DFT results

one W atom on a free-standing 1H-MoSe₂ sheet missing one complete MoSe_6 trigonal prism, at its final position after adsorption by r2SCAN+rVV10 => Bader charge of W 0.71 e, m_Hirshfeld(W) 0.00 μ_B, total magnetic moment 0 μ_B, r_min(W–Se) 2.55 Å, r_min(W–Mo) 2.92 Å
Al(CH3)2Cl/NiO(100) (clean surface), intact molecule, surface coverage 0.73 nm^-2 by r2SCAN+rVV10 (remark: no Hubbard U) => surface preparation energy (distortion to the adsorption geometry) 0.39 eV, molecular deformation energy on adsorption 0.77 eV, interaction energy between the distorted adsorbate and distorted surface -3.75 eV, nonlocal dispersion contribution to the adsorption energy -0.49 eV
amorphous InGaZnO4 of low density (5.24 g/cm³), H atom (of a hydroxyl; nearest O at 0.966 and 2.47 Å; its O has Ga at 1.88 Å (which has 4 O), In at 2.15 Å (5 O)) at interstitial H (charge +1; as a hydroxyl; nearest metals Ga at 2.4 Å, In at 2.6 Å, Zn at 3.2 Å, Zn at 3.4 Å and Ga at 3.8 Å) by HSE06 on r2SCAN geometries (remark: such values missed their lab check, which had only other elements; a learned potential made the glass; the structure isn't a minimum in HSE06) => C_Q(²H) 0.299 MHz, asymmetry ηQ of the quadrupole coupling tensor 0.08
P–Mn pair (neutral atoms, isolated), lowest electronic state found, interaction energy divided by the bare nuclear Coulomb repulsion by scalar-relativistic r2SCAN (remark: not checked against measurements) => V(r)/[Z₁Z₂e²/(4πε₀r)] at a separation of 0.5 Å 0.0716, V(r)/[Z₁Z₂e²/(4πε₀r)] at a separation of 0.6 Å 0.0502, V(r)/[Z₁Z₂e²/(4πε₀r)] at a separation of 0.7 Å 0.0359, V(r)/[Z₁Z₂e²/(4πε₀r)] at a separation of 0.8 Å 0.0245, V(r)/[Z₁Z₂e²/(4πε₀r)] at a separation of 0.9 Å 0.0164, V(r)/[Z₁Z₂e²/(4πε₀r)] at a separation of 1 Å 0.0111
hydroxylated m-HfO₂(1̄11) slab with 2.3 singly coordinated and 2.3 bridge-bonded OH groups per nm² of surface, Cl atom (in Cl2Hf; bonded to Hf) of the adsorbed product of the step O-H* + O-HfCl3* → (O)2HfCl2* + HCl (earlier: HfCl4 binds at O-H and loses Cl as HCl), coverage = 0.76/nm2 by r2SCAN+rVV10 (remark: the product may have lower forms) => Cl-Hf bond distance 2.35 Å, height above the topmost non-hydrogen atom of the adsorbate-free surface 2.4 Å
the gas-phase dissociative ionization e⁻ + AuBr3 → AuBr2⁺ (rearranged) + Br + 2 e⁻ by PBE0-D3(BJ)//ωB97X-D3(BJ) (remark: not checked against measurements; a ground state's spin is unsure) => 0 K thermochemical limit for the reaction 11.17 eV
gas-phase electron-impact dissociative ionization e + LaCl₂I → LaCl₂⁺ + I + 2e by ωB97M-V//ωB97X-D3(BJ) (remark: not checked against measurements; includes a large, rough spin-orbit shift) => 0 K thermochemical limit for the reaction 9.72 eV
clean Si(001)-2×1, reaction SiH3CH3(g) → SiH2CH3* + H* (dissociative adsorption; SiH2CH3 goes to the Sb atom and H to the Si atom) at the two atoms of one dimer (bare Si and bare Sb), 2.36 nm² cell by transition-state theory on HSE06-D3(BJ)//r2SCAN+rVV10 (remark: r2SCAN+rVV10 missed its lab check on barriers; its electronic state is in doubt) => decadic logarithm of the rate per available site in 1/s, from the gas phase over the barrier, at 1 Torr and 400 °C -0.3, decadic logarithm of the rate per available site in 1/s, from the gas phase over the barrier, at 1 Torr and 600 °C 0.3, decadic logarithm of the rate per available site in 1/s, from the gas phase over the barrier, at 1 Torr and 800 °C 0.7, decadic logarithm of the rate per available site in 1/s, from the gas phase over the barrier, at 1 Torr and 1000 °C 1.0, log₁₀ of the first-order rate constant for reaction from the adsorbed state, in s⁻¹, at 400 °C 6.9, log₁₀ of the first-order rate constant for reaction from the adsorbed state, in s⁻¹, at 600 °C 8.1
C-type Dy₂O₃, boron incorporated on the oxygen sublattice (BO) by r2SCAN => number of unpaired electrons (q = +5) 0.0, number of unpaired electrons (q = +4) 1, number of unpaired electrons (q = +3) 0.0, number of unpaired electrons (q = +2) 1, number of unpaired electrons (q = 0) 1, number of unpaired electrons (q = -1) 0.0
polar orthorhombic (Pca21) Hf0.5Zr0.5O2 with Cr on 18.8% of the cation sites and compensating vacancies on 4.69% of the O sites, stress-free, one quasi-random Hf13Zr13Cr6O61 cell, single domain, axis 1 the long one and 3 along the polarization as counted from fluorite by HSE06 (remark: not checked against measurements) => elastic constant C44 79 GPa, elastic constant C55 42 GPa, elastic constant C66 80 GPa
Hf(NEtMe)4 adsorbed on bare NiSi(010), in the setting Pnma, whose b is the shortest axis, intact molecule, surface coverage 0.44 nm^-2 by rev-vdW-DF2 (remark: the thin slab distorts; the surface is metastable, as it has a lower form) => shortest N_ads–Si_surf bond distance 1.95 Å
gas-phase dissociation SeH(SMe)⁺ → SeH + SMe⁺ by ωB97M-V//ωB97X-D3(BJ) (remark: not checked against measurements) => reaction energy for dissociation at 0 K 3.18 eV
bare Ru(0001), reaction OctSH → C8H17S* + H* (by S-H scission; OctSH = 1-octanethiol), 1.57 nm² cell, gas at 10 Pa by transition-state theory on optB88-vdW//r2SCAN+rVV10 (remark: r2SCAN+rVV10 missed its lab check on sticking probabilities; an upper limit; no saddle was found) => log10 of the probability of reaction per gas-surface collision at 250 °C 0.0
diamond (C), oxygen at a substitutional site (OC), neutral charge state, spin moment 2 μB, defect density 1×10²⁰ cm⁻³, within the RTA at 300 K by PBEsol (partly with r2SCAN force constants) + T-matrix and Boltzmann transport (remark: the same calculation in r2SCAN missed its lab check; leaves out scattering by the defect's spin or reorientation; from a small supercell, whose images affect the defect strongly) => upper cutoff frequency for 50% of the cumulative phonon thermal conductivity 6.1 THz, phonon MFP at 50% thermal conductivity accumulation 1300 nm
amorphous Ga-Zn oxide (Ga:Zn = 1:5), O atom (neighbours Zn at 1.96 Å (which has 3 O), Zn at 2.01 Å (3 O), Zn at 2.03 Å (4 O), Zn at 2.20 Å (4 O); 2.89 Å from the defect) at an O vacancy (charge +1; the missing O was bonded to 4 Zn; nearest metals Zn at 1.6 Å, Zn at 2.1 Å, Zn at 2.7 Å, Zn at 2.7 Å and Ga at 3.2 Å) by HSE06 on r2SCAN geometries (remark: a learned potential made the glass; this form is never the stable one in HSE06) => atomic s spin population ρs in the PAW sphere 0.008 electrons, p component of the local spin magnetization in the PAW sphere 0.050 electrons
gas-phase dissociative ionization e⁻ + Rh(hfac)(C2H4)2 → Rh(C2H4)2⁺ + hfac + 2 e⁻, hfac: hexafluoroacetylacetonato by r2SCAN-D4//ωB97X-D3(BJ) (remark: not checked against measurements; a ground state's spin is unsure) => 0 K thermochemical limit for the reaction 11.07 eV
amorphous Al2O3 with 7.2 OH per nm², reaction tBuCOOH → O2CtBu* + H* (by O-H scission; tBuCOOH = pivalic acid), 1.11 nm² cell by r2SCAN+rVV10 (remark: one patch of a glass that a learned potential made; the slab has a lower form) => H–O separation at the saddle point for the bond that forms 1.13 Å, O–Al separation at the saddle point for the bond that forms 1.86 Å, dTS(O–H) of the bond cleaved in the reaction 1.34 Å, lower bound on ν_imag of the transition state 147 cm⁻¹
Mo₃Si in Pm3̄n, cubic, (210)-oriented surface, outer planes as cut: Si/Mo/Mo4Si/Mo at depths of 0.0/0.5/1.1/1.6 Å by optB88-vdW//rev-vdW-DF2 (remark: not checked against measurements) => WF 4.69 eV
HfN/Al₀.₆₇Sc₀.₃₃N/HfN stack in short circuit ((0001)-oriented wurtzite film, N-terminated (111) electrodes), 8 cation layers, ordered alloy whose minority cations form zigzag chains, rocksalt HfN pseudomorphic to the film, single ferroelectric domain, abrupt junctions by RPBE on r2SCAN+rVV10 geometries (remark: not checked against measurements; an electrode reconstructed) => out-of-plane electric field Ez inside the film (negative if antiparallel to P) -4.4 MV/cm
gas-phase dissociation nPrSH → nPr + SH, parent molecule: 1-propanethiol by ωB97M-V//ωB97X-D3(BJ) (remark: not checked against measurements) => bond dissociation energy at 0 K 3.15 eV
bare cobalt(0001), reaction Ru(EtCp)2 → C14H17Ru* + H* (by C-H scission; Ru(EtCp)2 = bis(ethylcyclopentadienyl)ruthenium) at a full inhibitor layer of bis(dimethylamino)dimethylsilane (bound by SiMe2(NMe2)2 → SiC6H17N2* + ½ H2; 0.7 per nm²), A = 1.47 nm², P = 10 Pa by transition-state theory on optB88-vdW//r2SCAN+rVV10 (remark: not checked against measurements; no path to this product was searched; the inhibitors move aside, over an unknown barrier; with estimated vibrations) => log10(r_net / s⁻¹) per site at 150 °C, competing reactions neglected 4.2, log10(r_net / s⁻¹) per site at 250 °C, competing reactions neglected 4.1, log10(r_net / s⁻¹) per site at 350 °C, competing reactions neglected 4.1
BP in F-43m, Sb on P's site at the coherent twin boundary on (111), a rotation twin, charge 0, relative to its site in the bulk by r2SCAN (VASP) (remark: not checked against measurements) => segregation energy in a hexagonally stacked layer 1.0 Å from the fault centre towards the cation face -0.127 eV, relative energy of the site in a cubic-stacked layer 1.6 Å from the fault centre towards the anion-terminated face -0.034 eV, E_site at d = 3.6 Å from the fault center (cation-face side, cubic layer) 0.005 eV, relative energy of the site in a cubic-stacked layer 4.3 Å from the fault centre towards the anion-terminated face 0.002 eV, relative energy of the site in a cubic-stacked layer 6.9 Å from the fault centre towards the anion-terminated face 0.001 eV
a-SiO₂ with an OH site density of 4.1 sites/nm², reaction O-H* + AlMe2(OiPr) → O-AlMe2* + iPrOH (AlMe2(OiPr) = isopropoxodimethylaluminium) at a full inhibitor layer of acetic acid (bound by AcOH + OH* → C2H3O2* + H2O; 3.4 per nm²), A = 1.45 nm², P = 10 Pa by transition-state theory on optB88-vdW//r2SCAN+rVV10 (remark: not checked against measurements; one patch of a glass that a learned potential made; the slab has a lower form; with estimated vibrations) => Arrhenius activation energy for reaction from the adsorbed state (250 °C) 0.93 eV, common logarithm of the forward reaction rate coefficient (per second, from the adsorbed state) at 250 °C 4.1, log10 of the back-reaction rate constant in s⁻¹ at 250 °C 5.9, activation energy from the local Arrhenius slope for gaseous product desorption at 250 °C 0.45 eV, base-10 logarithm of the product desorption rate constant in s⁻¹ at 250 °C 12.7, log10 of the probability of reaction per gas-surface collision at 250 °C -2.5
CH₃CH(CH₃)CH₃* → CH₃CH(CH₂)CH₃* + H* on the Al-terminated θ-CuAl₂(001) surface by optB88-vdW//rev-vdW-DF2 (remark: the same calculation in rev-vdW-DF2 missed its lab check) => barrier height from the adsorbed reactant to the transition state 1.52 eV, TS energy vs. gas-phase reactant 1.09 eV